Computed values

Task: estimate the DFT-PBEsol result for a (110) slab of CdGeN2 in I-42d (d_slab = 3.5 Å).
Answer: E_surf 1.39 J/m2